DFT results

At the SG4 level, Ta substituting for Sc in ScAu2Zn in Fm-3m (1 in 8) shows a DOS within ~0.4 eV of E_F of 0.457 states/eV per atom.

At the HSE06 level, V substituting for Mo in MoCuAl4 in P4/mmm (1 in 4) shows a DOS within ~0.4 eV of E_F of 0.393 states/eV per atom, a near-E_F spin polarization of 5.81 % and a largest local magnetic moment (spin contribution) of 2.633 μ_B.

According to PBEsol, GeSnC3 in Imm2, orthorhombic (remark: doubtful: it relaxed to a cell whose proportions differ from the given one's by over 8%) has a DOS within ~0.4 eV of E_F of 0.169 states/eV per atom.

At the vdW-DF-C09 level, BaIrO4 in C2/c, monoclinic shows a DOS within ~0.4 eV of E_F of 0.511 states/eV per atom, a near-E_F spin polarization of 33.20 % and a largest local magnetic moment (spin contribution) of 0.442 μ_B.

According to HSE06, a neutral niobium-site vacancy (V_Nb) in Ta2NbRu in Fm-3m, cubic (32-atom cell) has a DOS within ~0.4 eV of E_F of 0.594 states/eV per atom.

At the BEEF-vdW level, antimony-site bismuth (Bi_Sb) (4-fold site) in LaCu2Sb2 in Cmme, orthorhombic (1 in 12) shows a DOS within ~0.4 eV of E_F of 0.335 states/eV per atom.

At the LDA level, ruthenium-site tungsten (W_Ru) in orthorhombic ruthenium diboride (1 in 8) shows a DOS within ~0.4 eV of E_F of 0.209 states/eV per atom.

According to PBEsol, Mg4BC in P3m1, trigonal has a DOS within ~0.4 eV of E_F of 0.285 states/eV per atom, a G_H of 43.82 GPa, a Hill Young's modulus E_H of 109.8 GPa, a maximum zone-centre phonon frequency ω_max of the modelled cell of 907.6 1/cm, a polycrystalline Poisson's ratio ν (Hill average) of 0.253 and a polycrystalline longitudinal sound velocity of 7.671 km s⁻¹.

At the PBEsol level, ruthenium-site nickel (Ni_Ru) in Ru2B3 in P6_3/mmc, hexagonal (1 in 16) shows a DOS within ~0.4 eV of E_F of 0.235 states/eV per atom.

At the r2SCAN+D3(BJ)-ATM level, a neutral tin-site vacancy (V_Sn) in TaSn2 in P3_112, trigonal (27-atom cell) shows a DOS within ~0.4 eV of E_F of 0.396 states/eV per atom.

According to HSE12s, Ti3Rh4Au in R-3m has a DOS within ~0.4 eV of E_F of 0.510 states/eV per atom.

At the HSE12s level, a neutral lanthanum-on-indium antisite (La_In) in LaPd9In2 in P4/mmm, tetragonal (24-atom cell) shows a DOS within ~0.4 eV of E_F of 0.212 states/eV per atom.

At the TM level, magnesium-site tin (Sn_Mg) in Mg2YPt9 in P4/mmm, tetragonal (1 in 4) shows a DOS within ~0.4 eV of E_F of 0.692 states/eV per atom.

According to HSE06, a neutral silicon-site vacancy (V_Si) (10-fold site) in ZrNi3Ge2Si2 in Pm, monoclinic (32-atom cell) (remark: doubtful: a label or description may not fit the structure that was computed) has a DOS within ~0.4 eV of E_F of 0.340 states/eV per atom.

At the HSE12 level, nitrogen-site oxygen (O_N) (next to 3 Hf and 3 Ti) in HfZrTi2N4 in R-3m, rhombohedral (6.25% O) shows a DOS within ~0.4 eV of E_F of 0.286 states/eV per atom.

At the PBEsol level, LuPdPb in P-62m, hexagonal shows a DOS within ~0.4 eV of E_F of 0.358 states/eV per atom.

At the r2SCAN+D3(BJ) level, the neutral yttrium self-interstitial (Y_i) in YIrBi in P31m, trigonal (27-atom cell) shows a DOS within ~0.4 eV of E_F of 0.396 states/eV per atom.

According to r2SCAN, La2MnPd3Sb4 in C222, orthorhombic (remark: not the ground state) has a DOS within ~0.4 eV of E_F of 0.383 states/eV per atom, a near-E_F spin polarization of -6.63 % and a largest local magnetic moment (spin contribution) of 4.184 μ_B.

According to r2SCAN-L, a neutral magnesium-site vacancy (V_Mg) in MgY4Ga3 in P4/mmm, tetragonal (32-atom cell) has a DOS within ~0.4 eV of E_F of 0.589 states/eV per atom.

At the PBEsol level, germanium-site phosphorus (P_Ge) (site 14 of 14) in SnGe7 in Pm, monoclinic (3.57% P) shows a DOS within ~0.4 eV of E_F of 0.157 states/eV per atom.

According to r2SCAN, lanthanum-site barium (Ba_La) in Mg9LaY2 in R-3m, rhombohedral (1 in 4) has a DOS within ~0.4 eV of E_F of 0.802 states/eV per atom.

According to r2SCAN+D3(BJ)-ATM, a neutral calcium-on-aluminum antisite (Ca_Al) (5-fold site) in Ca2MgZn4Al3 in P-4m2, tetragonal (30-atom cell) has a DOS within ~0.4 eV of E_F of 0.416 states/eV per atom.

At the PBEsol level, Ti substituting for Hf (15-fold site) in Hf5AlSn2 in C2/c (1 in 20) shows a DOS within ~0.4 eV of E_F of 0.853 states/eV per atom.

At the r2SCAN+SOC level, titanium-site tungsten (W_Ti) (site 2 of 2) in Ti3NbGe8 in C222, orthorhombic (1 in 6) shows a DOS within ~0.4 eV of E_F of 0.367 states/eV per atom.

At the PBEsol level, tin-site antimony (Sb_Sn) (5-fold site) in Ba2Pd4AuSn3 in C222, orthorhombic (1 in 9) shows a DOS within ~0.4 eV of E_F of 0.530 states/eV per atom.

At the HSE06 level, a neutral titanium-on-palladium antisite (Ti_Pd) in TiPdTe4 in P-3m1, trigonal (24-atom cell) shows a DOS within ~0.4 eV of E_F of 0.411 states/eV per atom.

At the LDA level, Ta3Zr3GaBi2 in P-62m, hexagonal (remark: doubtful: the cell's symmetry or starting geometry may have kept it from a lower structure) shows a DOS within ~0.4 eV of E_F of 0.914 states/eV per atom.

At the WC level, Sc3Ru2Ni in P4/mmm, tetragonal shows a DOS within ~0.4 eV of E_F of 0.539 states/eV per atom.

According to PBEsol, cobalt-site nickel (Ni_Co) in CoWP2 in P6_3/mmc, hexagonal (1 in 8) has a DOS within ~0.4 eV of E_F of 0.385 states/eV per atom.

According to vdW-DF-cx, Sn2GeSi4C3 in Cm, monoclinic has a DOS within ~0.4 eV of E_F of 0.183 states/eV per atom.

At the r2SCAN level, As substituting for Si in FeSi in Pm-3m (1 in 16) shows a DOS within ~0.4 eV of E_F of 0.594 states/eV per atom.

At the mBEEF level, a neutral yttrium-site vacancy (V_Y) in BaYPt2P2 in P-3m1, trigonal (24-atom cell) shows a DOS within ~0.4 eV of E_F of 0.511 states/eV per atom.